Ge3SSeTe [Cm, #8], (010) surface, 8.0 Å thin film by PBE -> E_vac − E_VBM 5.0 eV
B1 rubidium bromide, (110) surface, 7.4 Å thin film by r²SCAN+D4 (remark: doubtful: it includes the strain energy of another functional's geometry) -> E_surf 0.3 J/m^2